First-principles data

At the r2SCAN level, 3C-SiC(100) contacted by Sb shows an interface energy of 1.68 J/m².